| formula | method | electron barrier from the first layer into the second [eV] | hole barrier from the first layer into the second [eV] | computed first layer's gap [eV] | computed second layer's gap [eV] |
|---|---|---|---|---|---|
| In0.75Ga0.25As–AlSb heterointerface, strained to In0.875Al0.125As (001) | HSE06+SOC | 1.264 | -0.259 | 0.330 | 1.334 |